Q: What does rev-vdW-DF2 give for BiSbAsTe3SI (R3m)?
A: The average volume per atom is 31.1 Å³/atom.